Calculated properties

transition-state theory with Eckart tunneling on ωB97M-V//ωB97X-D3(BJ) predicts that the gas-phase oxidative addition WCp2 + H2O → WHCp2(OH) (remark: this method missed its lab check on rates; needs a change of spin, so may be far slower; another path, which needs no crossing of spins, may set the rate; may be far slower at low pressure; strong spin-orbit coupling is left out) has a log10 of the rate constant in cm³ molecule⁻¹ s⁻¹ (100 °C, singlet path, high-pressure limit) of -18.1, a log10 of the rate constant in cm³ molecule⁻¹ s⁻¹ (200 °C, singlet path, high-pressure limit) of -17.2, a log10 of the rate constant in cm³ molecule⁻¹ s⁻¹ (300 °C, singlet path, high-pressure limit) of -16.6 and a log10 of the rate constant in cm³ molecule⁻¹ s⁻¹ (400 °C, singlet path, high-pressure limit) of -16.1.
HISS gives a substitutional Pd dopant in diamond (carbon) (net spin 2 μB at charge 0 and 3 μB at charge -1) (remark: the spin is unsure; such values missed their lab check) an emission width at 0 K (electron capture at charge 0) of 0.21 eV and an emission width at 0 K (hole capture at charge -1) of 0.23 eV.
r2SCAN+rVV10 predicts that SiMe2(NMe2)2 adsorbed on amorphous Al2O3 with 7.2 F per nm² (coverage 0.90 per nm², intact) (remark: one small patch, and a learned potential made the glass; the surface is metastable, as it has a lower form) has a net Bader charge on the adsorbate of 0.08 e and a vacuum level shift on adsorption of -2.32 eV.
r2SCAN+rVV10 predicts that a shorted capacitor of tetragonal (P42/nmc) Hf0.5Zr0.5O2 (100) between O-ended RuO2(100) electrodes (8 cation planes thick, ordered alloy, clamped to the polar phase's lattice, pseudocubic indices, fourfold axis in the plane along the polar phase's long axis, rutile RuO2 strained to fit the film, abrupt single-domain model) (remark: not checked against measurements) has a lower principal strain of the electrode to fit the film (positive if tensile) of -4.0 % and a higher principal strain of the electrode to fit the film (positive if tensile) of -1.3 %.
r2SCAN predicts that In diffusing along the Ir(111)/TiN(111) CSL interface (Ti termination) (matched at 16:13 surface cells, rotated by 13.9°, TiN strained by 0.8% and 0.8%) (remark: this method missed its lab check; an idealized interface; metastable, as the host can rebuild around the defect) has an energy of the pair of substitutional In and a vacancy on Ir sites above the most stable state of In there of 1.01 eV.
rev-vdW-DF2 predicts that the band of the Mo-O stretch of O bonded to Mo and Si (mixed with the Si-O stretch of O bonded to Mo and Si; one mode per cell) at the reacting site before the step O-MoCl4* + AlEt3 → O-MoEtCl3* + AlEt2Cl (earlier: MoCl5 binds at O-H and loses Cl as HCl) on hydroxylated α-cristobalite SiO₂(101) (single silanols, 4.9 OH/nm²) (1.6 nm² cell) (remark: such values missed their lab check in r2SCAN+rVV10) has a harmonic wavenumber of 921 cm-1.
G0W0@ωB97X-D3(BJ)//ωB97X-D3(BJ) predicts that gaseous Ta(NEt2) (name: (diethylamido)tantalum) (remark: not checked against measurements) has a binding energy of occupied level 7 (counted from the highest, with levels of like energy grouped) of 12.5 eV, a binding energy of occupied level 8 (counted from the highest, with levels of like energy grouped) of 12.9 eV, a binding energy of occupied level 9 (counted from the highest, with levels of like energy grouped) of 13.3 eV, a binding energy of occupied level 10 (counted from the highest, with levels of like energy grouped) of 13.7 eV, a binding energy of occupied level 11 (counted from the highest, with levels of like energy grouped) of 14.5 eV and a binding energy of occupied level 12 (counted from the highest, with levels of like energy grouped) of 16.3 eV.
transition-state theory with Eckart tunneling on ωB97M-V//ωB97X-D3(BJ) gives the oxidative addition reaction RhCl(CO)₂ + PH₃ → RhH(PH₂)Cl(CO)₂ in the gas phase (remark: this method missed its lab check on rates; overstated, as the saddle lies below the reactants; may be far slower at low pressure; the pair may be trapped as a complex) a log10 of the rate constant in cm³ molecule⁻¹ s⁻¹ (100 °C, high-pressure limit) of -9.5, a log10 of the rate constant in cm³ molecule⁻¹ s⁻¹ (200 °C, high-pressure limit) of -10.0, a log10 of the rate constant in cm³ molecule⁻¹ s⁻¹ (300 °C, high-pressure limit) of -10.5 and a log10 of the rate constant in cm³ molecule⁻¹ s⁻¹ (400 °C, high-pressure limit) of -10.9.